First-principles data

Compound	Space group	Functional	Result
LaNiAl11	C2/m	r2SCAN meta-GGA	Ni quadrupolar coupling constant CQ (absolute value) 4.15 MHz; Ni NQR frequency ν_NQR (highest line) 2.09 MHz
Li3Cu2Ge2	R-3m	r2SCAN meta-GGA	Ge quadrupolar coupling constant CQ (absolute value) 60.0 MHz; Ge NQR frequency ν_NQR (highest line) 10.0 MHz
Ni2HfGa	P63/mmc	r2SCAN meta-GGA	Hf quadrupolar coupling constant CQ (absolute value) 1190 MHz; Hf NQR frequency ν_NQR (highest line) 255 MHz; electric field gradient Vzz at Ga 11.3 ×10²¹ V/m²; η of the EFG at Ga 0.00; Ga quadrupolar coupling constant CQ (absolute value) 46.6 MHz; Ga NQR frequency ν_NQR (highest line) 23.3 MHz
Bi2MoS	No. 12	r2SCAN+rVV10	S quadrupolar coupling constant CQ (absolute value) 5.64 MHz; S NQR frequency ν_NQR (highest line) 2.82 MHz
Sr2AuGaN	P21/m	r2SCAN meta-GGA	N quadrupolar coupling constant CQ (absolute value) 0.384 MHz; N NQR frequency ν_NQR (highest line) 0.334 MHz
CuTiZr	No. 107	r2SCAN meta-GGA	Ti quadrupolar coupling constant CQ (absolute value) 1.61 MHz; Ti NQR frequency ν_NQR (highest line) 0.344 MHz; electric field gradient Vzz at Cu -3.92 ×10²¹ V/m²; η of the EFG at Cu 0.00; Cu quadrupolar coupling constant CQ (absolute value) 20.9 MHz; Cu NQR frequency ν_NQR (highest line) 10.4 MHz
Rb2Sc2Te6Zr	No. 12	r2SCAN+rVV10	Sc quadrupolar coupling constant CQ (absolute value) 3.94 MHz; Sc NQR frequency ν_NQR (highest line) 0.844 MHz; electric field gradient Vzz at Zr -1.40 ×10²¹ V/m²; η of the EFG at Zr 0.31; Zr quadrupolar coupling constant CQ (absolute value) 5.97 MHz; Zr NQR frequency ν_NQR (highest line) 1.76 MHz
AsBiCo	No. 14	r2SCAN meta-GGA	Bi quadrupolar coupling constant CQ (absolute value) 271 MHz; Bi NQR frequency ν_NQR (highest line) 43.7 MHz; electric field gradient Vzz at As -14.0 ×10²¹ V/m²; η of the EFG at As 0.13; As quadrupolar coupling constant CQ (absolute value) 105 MHz; As NQR frequency ν_NQR (highest line) 52.6 MHz
AsCs3GeSe5	No. 14	r2SCAN+rVV10	As quadrupolar coupling constant CQ (absolute value) 145 MHz; As NQR frequency ν_NQR (highest line) 74.2 MHz
Li3Ni4Ge4	I-43m	r2SCAN meta-GGA	Ni quadrupolar coupling constant CQ (absolute value) 12.5 MHz; Ni NQR frequency ν_NQR (highest line) 6.27 MHz; electric field gradient Vzz at Ge -19.1 ×10²¹ V/m²; η of the EFG at Ge 0.00; Ge quadrupolar coupling constant CQ (absolute value) 90.6 MHz; Ge NQR frequency ν_NQR (highest line) 15.1 MHz
Pd2InGa2	P-3m1	r2SCAN meta-GGA	In quadrupolar coupling constant CQ (absolute value) 442 MHz; In NQR frequency ν_NQR (highest line) 73.7 MHz; electric field gradient Vzz at Ga -10.3 ×10²¹ V/m²; η of the EFG at Ga 0.00; Ga quadrupolar coupling constant CQ (absolute value) 42.8 MHz; Ga NQR frequency ν_NQR (highest line) 21.4 MHz
BaCrN2	No. 64	r2SCAN meta-GGA	Cr quadrupolar coupling constant CQ (absolute value) 11.7 MHz; Cr NQR frequency ν_NQR (highest line) 5.93 MHz